Simulation summary

GGA-PBEsol gives PdSi2 (I4/mcm) (remark: without LO-TO splitting) an ω_max(Γ) of 391 cm^-1. PBE+rVV10L predicts that Li3SbO4 (I4/mmm) has an average electron effective mass of 0.59 m_0.